Task: estimate the DFT (r2SCAN) result for AgInSe₂ (space group #156).
Answer: a 4.317 Å, c lattice constant 7.040 Å, ρ_calc 5.564 g/cm^3 and average nearest-neighbor distance ⟨d_NN⟩ 2.584 Å
Measurements on AgInSe2 (chalcopyrite, I-42d) find a density of 5.82 g/cm³ (298 K).

Task: estimate the DFT (LDA) result for ordered CdSiP₁.₅As₀.₅ (space group #5).
Answer: CBM effective mass 0.33 m0

Q: What does BEEF-vdW give for ordered HfS₀.₅SeTe₀.₅ (space group #156)?
A: The enthalpy of formation is -1.26 eV atom⁻¹.

Task: estimate the hybrid DFT (HSE06) result for ScCo2In (space group Fm-3m).
Answer: enthalpy of formation -0.09 eV atom⁻¹